At the DFT-PBEsol level, tetragonal La2Co2AlAs [P4mm] (under biaxial strain of +1.5% in the (001) plane, other dimensions fixed) shows a density of states within about 0.2 eV of the Fermi level of 0.695 states/eV per atom, a spin polarisation near the Fermi level of 6.19 % and a largest spin moment on one atom of 0.689 μB.

At the DFT-PBE level, Pt3PdSi4 [Pm] (+1% uniaxial strain along [100]) shows a density of states within about 0.2 eV of the Fermi level of 0.249 states/eV per atom, an energy relative to the unstrained cell of 0.844 meV/atom and a uniaxial stress, positive in tension of 1.828 GPa.

At the WC level, AuBr [Fm-3m] shows a density of states within about 0.2 eV of the Fermi level of 0.364 states/eV per atom and a mean Fermi velocity of 4.534 10⁵ m/s.

According to DFT-PBE, rhombohedral LaNdBi2 [R-3m] has a density of states within about 0.2 eV of the Fermi level of 1.530 states/eV per atom, a mean Fermi velocity of 1.222 10⁵ m/s, a spin polarisation near the Fermi level of 84.78 % and a largest spin moment on one atom of 3.129 μB.

At the DFT-r2SCAN level, tetragonal Sc6SnB2Sb [P4/mmm] shows a density of states within about 0.2 eV of the Fermi level of 0.333 states/eV per atom.

According to DFT-r2SCAN, cubic lanthanum monosulfide [Fm-3m] (same cell size and shape as LaSe) has a density of states within about 0.2 eV of the Fermi level of 0.631 states/eV per atom and a mean Fermi velocity of 6.537 10⁵ m/s.

According to DFT-PBEsol, trigonal CoPt2Ni [P3m1] has a density of states within about 0.2 eV of the Fermi level of 1.173 states/eV per atom, a mean Fermi velocity of 3.171 10⁵ m/s, a spin polarisation near the Fermi level of -65.51 % and a largest spin moment on one atom of 1.927 μB.

At the DFT-PBE level, ε-Ag3Sn (uniaxial strain ε = +2.25% along [100]) shows a density of states within about 0.2 eV of the Fermi level of 0.282 states/eV per atom, an energy relative to the unstrained cell of 1.853 meV/atom and a uniaxial stress, positive in tension of 1.479 GPa.

At the DFT-PBEsol level, orthorhombic tetratantalum hafnium pentacarbide [Immm] (uniaxial strain ε = -1% along [001]) shows a density of states within about 0.2 eV of the Fermi level of 0.263 states/eV per atom.

At the DFT-r2SCAN level, CoPb [Pm-3m] (on the lattice of CoSn) shows a density of states within about 0.2 eV of the Fermi level of 0.374 states/eV per atom, a mean Fermi velocity of 6.916 10⁵ m/s, a spin polarisation near the Fermi level of 19.17 %, an elastic constant C11 of 270.7 GPa, an elastic constant C12 of 133.5 GPa and an elastic constant C44 of -5.35 GPa.

At the DFT-PBE level, monoclinic Zn2PI [Cm] (same cell size and shape as Mn2PI) shows a density of states within about 0.2 eV of the Fermi level of 0.198 states/eV per atom and a mean Fermi velocity of 4.044 10⁵ m/s.

According to BLYP, an ultrathin sheet of hafnium silicon telluride (isotropic in-plane strain of +2%) (remark: doubtful) has a density of states within about 0.2 eV of the Fermi level of 0.288 states/eV per atom and an energy relative to the unstrained cell of 9.657 meV/atom.

According to DFT-PBEsol, BeTiCTe [I212121] (remark: doubtful: it relaxed to a cell whose proportions differ from the given one's by over 8%) has a density of states within about 0.2 eV of the Fermi level of 0.484 states/eV per atom.

According to DFT (LDA), orthorhombic ZrNbSiGe [Pmm2] (at 6 GPa) has a density of states within about 0.2 eV of the Fermi level of 0.465 states/eV per atom.

According to DFT-r2SCAN, orthorhombic ZrTiMo2Si4 [Pmm2] (uniaxial strain ε = -1% along [001]) has a density of states within about 0.2 eV of the Fermi level of 0.521 states/eV per atom, an energy relative to the unstrained cell of 0.729 meV/atom and a uniaxial stress, positive in tension of -1.310 GPa.

According to DFT-PBEsol, Pb2HfRuO6 [Fm-3m] has a density of states within about 0.2 eV of the Fermi level of 0.303 states/eV per atom, a spin polarisation near the Fermi level of -76.91 % and a largest spin moment on one atom of 1.357 μB.

According to DFT-PBE, SrCaMn2O6 [P4/mmm] (remark: not the ground state; doubtful) has a density of states within about 0.2 eV of the Fermi level of 0.224 states/eV per atom and a spin polarisation near the Fermi level of 95.53 %.

At the rev-vdW-DF2 level, GeSb2S4 [R-3m] shows a density of states within about 0.2 eV of the Fermi level of 0.389 states/eV per atom and an energy relative to the I-4m2 structure of 130.2 meV/atom.

According to r²SCAN+rVV10, VNbCN [Pmm2] has a density of states within about 0.2 eV of the Fermi level of 0.516 states/eV per atom.

According to DFT (LDA), L11 NiCu (biaxial ε_∥ = +1%, (0001) plane) (remark: doubtful) has a density of states within about 0.2 eV of the Fermi level of 0.856 states/eV per atom.

At the DFT-PBE level, orthorhombic InGaTe2H2 [Pmm2] shows a density of states within about 0.2 eV of the Fermi level of 0.269 states/eV per atom.

At the DFT-PBEsol level, cubic V2WTa [Fm-3m] shows a density of states within about 0.2 eV of the Fermi level of 1.233 states/eV per atom, a mean Fermi velocity of 4.857 10⁵ m/s, a shear modulus (Hill average) of 60.22 GPa, a Young's modulus (Hill average) of 166.3 GPa, an elastic constant C11 of 346.9 GPa and an elastic constant C12 of 175.0 GPa.

At the SCAN level, ZrRuN2 [P-3m1] shows a density of states within about 0.2 eV of the Fermi level of 0.515 states/eV per atom.

At the DFT-PBE level, MnFe4 [I4/mmm] (+2% biaxial strain in the (001) plane) (remark: doubtful) shows a density of states within about 0.2 eV of the Fermi level of 1.026 states/eV per atom, a spin polarisation near the Fermi level of 4.12 %, a largest spin moment on one atom of 2.420 μB, an energy relative to the unstrained cell of 8.766 meV/atom and a mean in-plane stress, positive in tension of 5.361 GPa.